First-principles data

At the LAK on r2SCAN geometries level, a Ga atom (bonded to 4 O; to 5 O without the defect; 3.80 Å from the defect) at an O vacancy holding one H (charge +1; as H on metal; the missing O was bonded to 1 In and 2 Ga; nearest metals Ga at 1.7 Å, In at 2.2 Å, Ga at 2.8 Å, Ga at 3.0 Å and Ga at 3.3 Å) in a-InGaO (In:Ga = 1:5) (remark: such values missed their lab check; a learned potential made the glass; includes a lasting rearrangement of the glass) shows a C_Q (e²qQ/h) of ⁷¹Ga of 20.1 MHz. According to r2SCAN ΔSCF on r2SCAN+rVV10 geometries, a Cl atom (bonded to Mo; 4.0 Å above the adsorbate-free surface's top heavy atom) of intact adsorbed MoOCl4 on bare monoclinic HfO2(-111) (coverage 0.76 per nm²) (remark: not checked against measurements; less sure, as electrons probably drifted into a level that the hole pulls down) has a chemical shift ΔEb of the chlorine 2p3/2 binding energy relative to chlorine bonded to molybdenum in MoOCl4 vapour of -1.99 eV and a final-state relaxation contribution to the Cl 2p3/2 chemical shift from chlorine bonded to molybdenum in the free MoOCl4 molecule of -1.15 eV. According to HSE06, a vacancy–As defect pair (Va_N–As_N) in alpha-gallium(III) nitride (net magnetization 0 μB (q = +3), 1 μB (q = +2), metastable geometry for q = +2) (remark: one charge is never the lowest (negative U)) has a (+3/+2) defect level above the top of the valence band of 0.55 eV and a (+3/+2) defect level below the bottom of the conduction band of 2.67 eV. According to HSE06, a N–Ge defect pair (N_C–Ge_C) in cubic diamond (carbon) (charge 0, spin 1/2, about Cs symmetry, nucleus: N with 2 C at 1.43 Å and 1 Ge at 1.73 Å, part of the defect, 2.02 Å from the atom with the most spin) has a nitrogen-14 hyperfine interaction tensor eigenvalue closest to zero of 99.4 MHz, an intermediate-magnitude principal value of the ¹⁴N hyperfine tensor of 99.9 MHz, a ¹⁴N HFC tensor principal value of greatest magnitude of 130 MHz and a part of the ¹⁴N hyperfine constant a_iso due to core-electron spin polarization of -8.49 MHz. At the RPBE on rescaled r2SCAN geometries level, the substitutional Mn-Mn pair on Rh sites in metallic rhodium (space group Fm-3m, #225) (supercell with 108 lattice sites) (remark: the same calculation in r2SCAN missed its lab check on indium's pairs in Cu and Ag) shows a binding energy Eb in the most energetically favorable arrangement identified (positive values indicate attraction) of -0.002 eV. According to HSE06, a C dangling bond (backed by three Si, a C adatom on the hollow site) with added H near the interface of SiO2 on the polar faces of 4H-SiC (model 3) (0.4 Å into a-SiO2 from interface 1 (a-SiO2 on Si-face (0001) 4H-SiC)) (remark: one site in one model; a lower structure may be missing; this method missed its lab check) has a dissociation energy to interstitial H 5.0 Å inside the 4H-SiC, Fermi level at the top of the 4H-SiC valence band of 2.75 eV, a ΔEb (positive if bound) with respect to H_i 5.0 Å deep in the 4H-SiC, EF at midgap(4H-SiC) of 4.47 eV and an Eb (positive = bound) vs. H_i at 5.0 Å depth in 4H-SiC, EF = E_CBM of 4H-SiC of 2.50 eV. According to HSE06 on r2SCAN geometries, an In atom (with a share of the trapped electrons; neighbours O at 2.16, 2.18, 2.22, 2.33 and 2.50 Å; nearest metal In at 2.90 Å; 1.94 Å from the defect) at an O vacancy (charge 0; the missing O was bonded to 3 In; nearest metals In at 1.9 Å, In at 1.9 Å, In at 2.5 Å, In at 3.0 Å and Ga at 3.4 Å) in amorphous InGaZnO_x (In/Ga/Zn molar ratio 3/2/1) (remark: such values missed their lab check, which had only other elements; a learned potential made the glass) has an indium-115 quadrupolar coupling C_Q of -223 MHz and an EFG tensor asymmetry of 0.64. According to optB88-vdW//rev-vdW-DF2, the reaction Cu(P(CH3)3)Cp(g) + 1/2 HCHO(g) → Cu(s) + CpH(g) + P(CH3)3(g) + 1/2 CO(g) (remark: this method missed its lab check, putting depositions too far uphill) has a reaction energy from total electronic energies of -0.20 eV, a free energy of reaction, ΔGr, at 200 °C and a partial pressure of 1 bar for each gas of -0.88 eV, a free energy of reaction, ΔGr, at 300 °C and a partial pressure of 1 bar for each gas of -1.01 eV and a free energy of reaction, ΔGr, at 400 °C and a partial pressure of 1 bar for each gas of -1.13 eV. According to PW6B95-D3(BJ)//ωB97X-D3(BJ), Co(CO)2(NO) + HBr → CoHBr(CO)2(NO) (gas phase, oxidative addition) (remark: the same calculation in ωB97M-V missed its lab check on activation energies; spin-contaminated) has a H(TS) − H(separated reactants) at 298 K on the singlet (S = 0) surface of -9.6 kJ mol⁻¹. At the ωB97M-V//ωB97X-D3(BJ) level, the protolytic ligand substitution of In(CH3)3(g) with (CH3)3CNH2(g) that produces In((CH3)3CNH)(CH3)2(g) and releases CH4(g) (remark: this method missed its lab check on activation energies) shows a H(TS) − H(separated reactants) at 298 K on the singlet (S = 0) surface of 64.3 kJ mol⁻¹. According to PBEsol + harmonic transition-state theory on rescaled r2SCAN geometries and vibrations, C diffusing interstitially in rhenium (space group P63/mmc, #194) (direction of maximum diffusivity, which lies in the (001) plane) (remark: the same calculation in r2SCAN missed its lab check on diffusivities) has a common logarithm of the diffusion constant in m² s⁻¹ at 100 °C of -40.8, a common logarithm of the diffusion constant in m² s⁻¹ at 400 °C of -25.2, a common logarithm of the diffusion constant in m² s⁻¹ at 800 °C of -17.9, an effective activation energy of diffusivity, −kB d(ln D)/d(1/T), at 400 °C of 2.60 eV and a common logarithm of the diffusion frequency factor D₀ in m²/s at 400 °C of -5.7. According to G0W0@ωB97X-D3(BJ)//ωB97X-D3(BJ), gaseous Cu(hfac)2 (name: bis(hexafluoroacetylacetonato)copper) (remark: not checked against measurements) has an IE of occupied level 7, numbered from the top with degenerate levels merged of 12.3 eV, an IE of occupied level 8, numbered from the top with degenerate levels merged of 12.6 eV, an IE of occupied level 9, numbered from the top with degenerate levels merged of 12.6 eV, an IE of occupied level 10, numbered from the top with degenerate levels merged of 12.9 eV, an IE of occupied level 11, numbered from the top with degenerate levels merged of 13.2 eV and an IE of occupied level 12, numbered from the top with degenerate levels merged of 13.5 eV. According to r2SCAN ΔSCF, a vacancy–Re defect pair (Va_Se–Re_W) in 2H-tungsten diselenide (space group P63/mmc, #194) (2H polytype, at the measured lattice, charge +1, atom: W with 5 Se at 2.49 to 2.53 Å and 1 Re at 3.07 Å, 2.5 Å from the defect) (remark: such values missed their lab check, which had only other elements; less sure, as charge may have moved towards the hole) has a change in tungsten 4f binding energy from its perfect-crystal value of 0.50 eV and a ΔEB(W 4f) due to final-state effects (vs. the pristine host) of -0.06 eV. At the r2SCAN level, B diffusion along the coincidence interface of Rh(111) with bcc Ta(110) (matched at 6:5 surface cells, rotated by 19.5°, Ta strained by -0.4% and -2.4%) (remark: this method missed its lab check; an idealized interface) shows a diffusion activation energy along [-101], including any defect formation of 1.68 eV, a diffusion activation energy along [1-21], including any defect formation of 1.74 eV, an activation energy difference relative to bulk diffusion, along the easiest direction of -0.49 eV and an activation energy in the easiest direction minus the bulk value, plus the segregation energy of -0.74 eV. At the PBEsol on HSE06 geometries level, a N-vacancy complex (Va_Ge–N_Ge) in diamond-cubic germanium (space group Fd-3m, #227) (expt. lattice, Q = -2, spin state S = 1/2, point symmetry ≈ Cs) (remark: probably depends on the cell's size; sensitive to the k-mesh) shows a total net spin on germanium atoms of 0.99 electrons and a total net spin on nitrogen atoms of 0.01 electrons. According to r2SCAN on HSE06 geometries, W on Ga's site in zinc-blende GaAs (space group F-43m) (charge 0, spin 1/2, about D2d symmetry, nucleus: As with 4 Ga at 2.45 to 2.46 Å, 4.71 Å from the atom with the most spin, mean of 8 alike) (remark: the ground state is unsure) has a quadrupole coupling constant e²qQ/h of ⁷⁵As of -2.67 MHz and a Voronoi atomic spin population ρ of 0.003 electrons. At the LAK on r2SCAN geometries level, an O atom (bonded to 1 In and 2 Ga; 3.44 Å from the defect) at an O vacancy holding one H (charge -1; as H on metal; the missing O was bonded to 2 In and 1 Ga; nearest metals Ga at 1.6 Å, In at 1.9 Å, In at 2.4 Å, In at 3.1 Å and Ga at 3.1 Å) in a-InGaO (In:Ga = 2:1) (remark: such values missed their lab check; a learned potential made the glass; metals trap two of the electrons, and in HSE06 such forms are almost never as stable as charge +1) shows a ¹⁷O quadrupole coupling constant (C_Q) of 4.28 MHz. At the optB88-vdW//rev-vdW-DF2 level, the dissociation of adsorbed (CH3)2NNH2 into adsorbed CH3N(CH2)NH2 and H on CH3-precovered Ru(0001) (5.9 CH3 per nm²) (periodic surface cell of 1.02 square nanometres) (remark: the same calculation in rev-vdW-DF2 missed its lab check on clean surfaces' barriers; any barrier to entering the layer is left out) shows an ETS relative to the gas-phase reactant of -0.54 eV. According to r2SCAN ΔSCF on r2SCAN+rVV10 geometries, a surface N atom (bonded to 4 Ta, and to Si of the adsorbate; 0.6 Å below the adsorbate-free surface's top heavy atom) beside reacted SiCl2 (split into ClSi (on N and Ta) and Cl (on Ta)) on TaN(100) (cubic, clean, distorted) (coverage = 0.65/nm2) (remark: its lab check passed, but had no case like this; the thin slab distorts; the surface is metastable, as it has a lower form; includes a rearrangement of the slab; the slab is probably too thin, so it may be 0.4 eV off; other products may be lower) has an EB(N 1s) (EF = 0, calibrated to one experimental line) of 396.90 eV, a ΔEB(N 1s) relative to the substrate line of -1.52 eV, an initial-state term of ΔEB(N 1s) relative to the substrate line of -1.77 eV and a final-state component of the N 1s CLS (referenced to the substrate line) of 0.25 eV. At the r2SCAN level, Ni diffusion by exchange with a vacancy in iridium monosilicide (space group Pnma, #62) (substitutional on the Si site, paired with a Si vacancy, b < a < c setting) (remark: this method missed its lab check; an upper bound) shows a Q at fixed vacancy concentration of 0.44 eV. At the HSE06 level, an adatom of In on free-standing monolayer PdSe2 (pentagonal) (remark: a hybrid suits the metal reservoir poorly; not checked against measurements) shows an E_form of the neutral state, In-rich limit (μ_In = bulk In) of 0.79 eV. According to DD-PBE0 on HSE06 geometries, Ge on P's site in zinc-blende GaP (space group F-43m) (charge 0, spin 1/2, about C1 symmetry, nucleus: Ga with 3 P at 2.36 to 2.37 Å and 1 Ge at 2.38 Å, 2.38 Å from the atom with the most spin) (remark: sensitive to the k-mesh; the isotropic part lacks core polarization) has an isotropic hf interaction constant a of ⁶⁹Ga of -39.7 MHz and a ⁶⁹Ga anisotropic hyperfine parameter b (A∥ = a + 2b) of -0.77 MHz. According to r2SCAN, Zn on In's site next to a vacancy of In in bixbyite In2O3 (space group Ia-3) (on the In site with 6 O neighbours at a mean 2.18 Å and the In site with 6 O neighbours at a mean 2.19 Å, net spin 2 μB at charge 0 and 1 μB at charge -1) has a mass-weighted structural difference ΔQ = (Σ mi ΔR_i²)^½ between charge states 0 and -1 of 4.42 amu^½ Å and a largest shift in atomic position between the relaxed 0 and -1 charge states of 0.69 Å. According to ωB97X-D3(BJ), the reactant complex (RC) of the oxidative addition IrCl(CO)2(g) + HI(g) → IrHClI(CO)2(g) (multiplicity: singlet) has a r(I–H) of the scissile bond of 1.62 Å, an I-H MBO (bond broken on reaction) of 0.93, an Ir–I distance (bond formed in the reaction) of 2.66 Å, a Mayer bond index of the Ir-I bond that the reaction creates of 0.48, an Ir–H distance (bond formed in the reaction) of 3.14 Å and a Mayer bond index of the Ir-H bond that the reaction creates of 0.00.